Computed values

formula & case & functional & remark & isotropic ¹³⁷Ba hyperfine coupling a [MHz] & axial ¹³⁷Ba hyperfine coupling b (A∥ = a + 2b) [MHz] \\
\hline
m-HfO₂ & barium-on-hafnium substitution next to a titanium-on-hafnium substitution, charge -3, spin 1/2, about C1 symmetry, nucleus: Ba with 8 O at 2.39 to 3.37 Å, part of the defect, 3.64 Å from the atom with the most spin & HSE06 hybrid DFT & the isotropic part lacks core polarization & -1.87 & -0.39 \\